{"compound": "amorphous Al2O3 with 7.2×10¹⁴ OH/cm²", "system": "reaction O-H* + MoF6 → O-MoF5* + HF at a full inhibitor layer of acetic acid (bound by AcOH + OH* → C2H3O2* + H2O; 5.4 per nm²), slab cell with a surface area of 1.11 nm²", "method": "optB88-vdW//r2SCAN+rVV10", "remark": "not checked against measurements; from a constrained structure, not a true saddle; its electronic state is in doubt; one patch of a glass that a learned potential made; the constraint may raise the top; the inhibitors move aside, over an unknown barrier; the reference layer relaxed to a lower form; the slab has a lower form; the true top may be higher", "transition-state destabilization by the inhibitor (positive if raised), inhibited minus uninhibited surface at their respective best sites [eV]": 2.84}